First-principles data

HSE06 predicts that P substituting for Ge in SnGeSi6 (Pmm2) (1 in 4) has a computed widest DOS gap near the Fermi level E$_F$ of 0.548 eV and a computed electronic gap between occupied and empty levels of 0.000 eV.